B1 Mo1 Re2 in Cmcm, No. 63 | DFT-PBEsol | electrical resistivity due to phonon scattering at 300 K along the least resistive direction 26.21 μΩ cm | electrical resistivity anisotropy ratio (max/min) 1.55 | phonon-limited electrical resistivity at 77 K from the Ziman formula 4.35 μΩ cm | phonon-limited (1/ρ)(dρ/dT) at T = 300 K 0.380 % per K | electron momentum relaxation time at 300 K (Drude model) 9.3 fs | DFT-PBEsol intraband plasma frequency 4.04 eV